Crystal, Space group, Functional, d_avg (Se site to first-shell neighbours) [Å]
AlMgNaSe3, C2/c, r2SCAN, 2.300